{"formula": "K2AgNp2Se6", "sg": "P-1, No. 2", "xc": "r²SCAN+rVV10", "net moment [μB per atom]": 0.00}
{"formula": "Fe3Rh4In", "sg": "P4/mmm, No. 123", "xc": "DFT-r2SCAN", "electrons per atom (filled shells, In 5p)": 2.4, "band centre from the Fermi level (filled shells, In 5p) [eV]": -4.13}
{"formula": "SmMn(SeO3)2Cl", "sg": "P-1, No. 2", "xc": "DFT-HSE06", "remark": "4f levels left out", "calculated least direct gap [eV]": 4.86}
{"formula": "Cu2GaBS4", "sg": "I-4, No. 82", "xc": "DFT-r2SCAN", "elastic constant (C11) [GPa]": 145, "elastic constant (C12) [GPa]": 75.2, "elastic constant (C13) [GPa]": 81.2, "elastic constant (C33) [GPa]": 148, "elastic constant (C44) [GPa]": 65.8, "elastic constant (C66) [GPa]": 67.0}
{"formula": "PaIrSi2", "sg": "Cmcm", "xc": "DFT-HSE06", "calculated band gap [eV]": 0.00}
{"formula": "YbMnSb2", "sg": "P4/nmm, No. 129", "xc": "DFT-r2SCAN", "nearest neighbours (Mn–Sb) [Å]": 2.75, "nearest neighbours (Sb–Sb) [Å]": 3.05, "nearest neighbours (Yb–Sb) [Å]": 3.23}
{"formula": "Sr5Ca5Mg2", "sg": "C2/m", "xc": "DFT-r2SCAN", "calculated band gap [eV]": 0.00}
{"formula": "Pt2Al", "sg": "Pnma, No. 62", "xc": "DFT-r2SCAN", "volume [Å³ per atom]": 14.6}
{"formula": "CrI2", "sg": "Cmc21", "xc": "r²SCAN+U+rVV10", "mean Bader charge (Cr) [e]": 1.11, "mean Bader charge (I) [e]": -0.55}
{"formula": "Cs3K2IrO6", "sg": "C2/m, No. 12", "xc": "DFT-HSE06", "sizes of the largest moments within atomic spheres (Ir) [μB]": 0.80, "sizes of the largest moments within atomic spheres (O) [μB]": 0.24}
{"formula": "SrCr2O4", "sg": "Pnma, No. 62", "xc": "r²SCAN+U", "energy above hull [meV/atom]": 41, "density [g/cm³]": 5.53}
{"formula": "NaCrF6", "sg": "P-1, No. 2", "xc": "r²SCAN+U", "magnetisation [T]": 0.11}
{"formula": "MgPdAgIn", "sg": "F-43m", "xc": "DFT-r2SCAN", "bulk modulus [GPa]": 102}
{"formula": "K2V2O5", "sg": "C2/m, No. 12", "xc": "r²SCAN+U", "energy above hull [meV/atom]": 18, "density [g/cm³]": 3.23}
{"formula": "C12H8CuI2N2O4", "sg": "P21/c", "xc": "r²SCAN+rVV10", "bulk modulus [GPa]": 20}
{"formula": "Co2Ni5Rh", "sg": "Pbam, No. 55", "xc": "DFT-r2SCAN", "mean Bader basin volume (Co) [Å³]": 10.3, "mean Bader basin volume (Ni) [Å³]": 10.8, "mean Bader basin volume (Rh) [Å³]": 14.5}